First-principles data

[r2SCAN] Ba3Cr2S6 [R-3c], calculated at 300 K: wavenumber below which modes carry 50% of the heat in a polycrystal with 100 nm grains = 58 cm^-1, wavenumber below which modes carry 90% of the heat in a polycrystal with 100 nm grains = 206 cm^-1
[r2SCAN] LiScP2O7 [P21], at 600 K: lattice thermal conductivity along the a axis = 1.9 W m⁻¹ K⁻¹, κ_lat (b axis) = 1.9 W m⁻¹ K⁻¹, c-axis lattice thermal conductivity = 2.0 W m⁻¹ K⁻¹
[r2SCAN+SOC] Ba2ZnSbN [P21/m], electrons (remark: The undoped crystal's own electrons and holes change the coefficient by 10 μV/K or more up to 10¹⁸ per cm³ at 600 K and up to 10¹⁹ at 900 K, and the second set's often at heavier doping and lower temperature too. Those values, of which some even have their sign reversed, hang on the gap, and on giving electrons and holes the same relaxation time. r2SCAN usually makes a gap too narrow. HSE06 gives these bands a gap of 0.96 eV): thermoelectric power at 300 K and a carrier density of 1e+18 cm⁻³ = -584 uV/K, thermoelectric power at 300 K and a carrier density of 1e+19 cm⁻³ = -386 uV/K, thermoelectric power at 300 K and a carrier density of 1e+20 cm⁻³ = -192 uV/K, thermoelectric power at 300 K and a carrier density of 1e+21 cm⁻³ = -50 uV/K
[r2SCAN] Er2SiO4Se [Pbcm]: averaged Er self-IFC = 186 N/m, averaged Si self-IFC = 731 N/m, averaged O self-IFC = 287 N/m, averaged Se self-IFC = 111 N/m
[r2SCAN+SOC] AgP2 [P2_1/c], electron carriers (remark: The undoped crystal's own electrons and holes change the coefficient by 10 μV/K or more up to 10¹⁸ per cm³ at 900 K, and the second set's often at heavier doping and lower temperature too. Those values hang on the gap, and on giving electrons and holes the same relaxation time. r2SCAN usually makes a gap too narrow. HSE06 gives these bands a gap of 1.23 eV): thermoelectric power at 600 K and a carrier density of 1e+18 cm⁻³ = -587 uV/K, thermoelectric power at 600 K and a carrier density of 1e+19 cm⁻³ = -392 uV/K, thermoelectric power at 600 K and a carrier density of 1e+20 cm⁻³ = -217 uV/K, thermoelectric power at 600 K and a carrier density of 1e+21 cm⁻³ = -108 uV/K
[HSE06+SOC] Sr3Al3N5 [P-1], electrons: thermoelectric power at 300 K and a carrier density of 1e+18 cm⁻³ = -352 uV/K, thermoelectric power at 300 K and a carrier density of 1e+19 cm⁻³ = -167 uV/K, thermoelectric power at 300 K and a carrier density of 1e+20 cm⁻³ = -49 uV/K
[r2SCAN+U] Sr2AlVO5 [Ima2]: ω_max = 876 cm^-1, maximum longitudinal phonon frequency at the Gamma point = 869 cm^-1, arithmetic mean of the phonon frequencies = 352 cm^-1, Debye characteristic temperature from the first moment of the phonon spectrum = 675 K, largest gap in the vibrational density of states (VDOS) = 18 cm^-1, zero-point energy = 65.4 meV/atom
[r2SCAN+rVV10 and r2SCAN] Sr4SnSe5 [I4]: maximum thickness-shear electromechanical coupling coefficient k² = 0.3 %, maximum e31,f of a clamped film = 0.11 C/m2, energy-harvesting figure of merit FOM_max = 0.1 GPa
[r2SCAN] Pr2O2Se [P-3m1]: wavenumber ν̃ of the most intense IR line = 327 cm^-1, IR intensity of the most intense mode = 2154 km/mol, sum of IR intensities = 3776 km/mol, ωLO,max = 527 cm^-1
[r2SCAN+U] MgMn2SnO6 [R3], calculated at 300 K: cutoff frequency for 50% of the phonon heat transport = 70 cm^-1, cutoff frequency for 90% of the phonon heat transport = 159 cm^-1
[r2SCAN] α-Zn2V2O7 [C2/c]: orientation-averaged linear CTE (1000 K) = 3.1 ppm/K, orientation-averaged linear CTE (1300 K) = 3.2 ppm/K
[r2SCAN] KBe2B3O7 [C2/c]: ωLO,max = 1528 cm^-1
[r2SCAN] Sr2InRh3O8 [R3m] (remark: without LO-TO splitting): maximum zone-center phonon frequency (no LO-TO splitting) = 611 cm^-1
[r2SCAN+U] CuNi2IrO6 [R3], calculated at 600 K: median MFP of heat-carrying phonons = 19 nm, median speed of heat-carrying phonons = 3.1 km/s, median relaxation time τ of the heat carriers = 5.7 ps
[r2SCAN] SrSc2O4 [Pnma], at 300 K: κL along a in a single 100 nm grain = 3.4 W m⁻¹ K⁻¹, intragrain lattice thermal conductivity along b for a grain size of 100 nm = 8.8 W m⁻¹ K⁻¹, grain-interior phonon thermal conductivity parallel to c at 100 nm grain size = 3.1 W m⁻¹ K⁻¹
[r2SCAN+SOC] Ba3CaBi2O9 [P-3m1], holes (remark: The undoped crystal's own electrons and holes change the coefficient by 10 μV/K or more up to 10¹⁹ per cm³ at 600 K and up to 10²⁰ at 900 K, and the second set's often at heavier doping and lower temperature too. Those values, of which some even have their sign reversed, hang on the gap, and on giving electrons and holes the same relaxation time. r2SCAN usually makes a gap too narrow. HSE06 gives these bands a gap of 1.38 eV): thermoelectric power at 900 K and a carrier density of 1e+18 cm⁻³ = -221 uV/K, thermoelectric power at 900 K and a carrier density of 1e+19 cm⁻³ = -87 uV/K, thermoelectric power at 900 K and a carrier density of 1e+20 cm⁻³ = 411 uV/K, thermoelectric power at 900 K and a carrier density of 1e+21 cm⁻³ = 256 uV/K
[r2SCAN] ordered Hg0.5Zn0.5O [Pna2_1]: spontaneous polarization Ps = 32.9 μC/cm², switching energy barrier ΔE (upper limit) = 76.5 meV/atom, upper bound on the polar well depth = 76.5 meV/atom, upper limit of the intrinsic coercive field = 35.9 MV/cm, energy of the nonpolar reference structure relative to the polar phase = 76.5 meV/atom
[r2SCAN+U] NiIrF6 [R-3] (remark: without LO-TO splitting): maximum zone-center phonon frequency (no LO-TO splitting) = 633 cm^-1
[r2SCAN] YZn3P3 [P63/mmc]: convex hull distance ΔE_hull = 0.0 meV/atom, cohesive energy per atom = 3.42 eV atom⁻¹, mass density = 4.64 g/cm^3
[r2SCAN] BaMnRhO6 [P312], calculated at 300 K: κL along a in a single 100 nm grain = 5.4 W m⁻¹ K⁻¹, intragrain lattice thermal conductivity along b for a grain size of 100 nm = 5.4 W m⁻¹ K⁻¹, grain-interior phonon thermal conductivity parallel to c at 100 nm grain size = 2.2 W m⁻¹ K⁻¹
[HSE06+SOC] BaSn2O3 [C2/c], electrons: largest ratio of power factor to scattering time at 300 K = 15 ×10¹⁰ W/(m K² s), largest ratio of power factor to scattering time at 600 K = 29 ×10¹⁰ W/(m K² s), largest ratio of power factor to scattering time at 900 K = 40 ×10¹⁰ W/(m K² s)
[r2SCAN+rVV10 and r2SCAN] LuSBr [Pmmn]: wavenumber ν̃ of the most intense IR line = 250 cm^-1, IR intensity of the most intense mode = 460 km/mol, sum of IR intensities = 860 km/mol, ωLO,max = 348 cm^-1
[r2SCAN+rVV10] Sr5Se4S [I4/mmm]: nearest-neighbour bond length d(Sr–S) = 3.03 Å, nearest-neighbour bond length d(Sr–Se) = 3.07 Å
[r2SCAN] Sr2GeO4 [I4/mmm], calculated at 300 K: median MFP of heat-carrying phonons = 46 nm, median speed of heat-carrying phonons = 3.5 km/s, median relaxation time τ of the heat carriers = 12 ps
[r2SCAN] alpha-AgAlO2: sum of the elastic compliance constants s11 and s12 at 0 K = 2.63 1/TPa, elastic compliance S13 at 0 K = -0.34 1/TPa, elastic compliance S33 at 0 K = 2.12 1/TPa
[r2SCAN] CaZn5 [P6/mmm]: % change in a per 1% change in cell volume = 0.38, percentage change in lattice constant c for a volume change of 1% = 0.25
[r2SCAN+rVV10] AlPSe4 [I222]: aluminum phonon band centre = 310 cm^-1, phosphorus phonon band centre = 376 cm^-1, selenium phonon band centre = 135 cm^-1
[r2SCAN+SOC] TiGeTe4 [Cmc2_1], holes (remark: The undoped crystal's own electrons and holes change the coefficient by 10 μV/K or more up to 10¹⁸ per cm³ at 300 K, up to 10¹⁹ at 600 K and up to 10²⁰ at 900 K, and the second set's often at heavier doping and lower temperature too. Those values hang on the gap, and on giving electrons and holes the same relaxation time. r2SCAN usually makes a gap too narrow. HSE06 gives these bands a gap of 0.61 eV): maximum S²σ/τ at 300 K for abs(S) ≥ 100 μV/K = 4.3 ×10¹⁰ W/(m K² s)
[r2SCAN+U] NiGaF6 [R-3], calculated at 300 K: cutoff frequency for 50% of the phonon heat transport = 82 cm^-1, cutoff frequency for 90% of the phonon heat transport = 222 cm^-1
[r2SCAN] KZrS2 [R-3m]: cell volume per atom = 22 Å³/atom
[r2SCAN+U] TiV3O8 [P1], calculated at 300 K: cutoff frequency for 50% of the phonon heat transport = 83 cm^-1, cutoff frequency for 90% of the phonon heat transport = 252 cm^-1
[HSE06+SOC] LaInSe2 [Amm2], electron carriers: thermoelectric power at 900 K and a carrier density of 1e+18 cm⁻³ = 25 uV/K, thermoelectric power at 900 K and a carrier density of 1e+19 cm⁻³ = -114 uV/K, thermoelectric power at 900 K and a carrier density of 1e+20 cm⁻³ = -235 uV/K, thermoelectric power at 900 K and a carrier density of 1e+21 cm⁻³ = -91 uV/K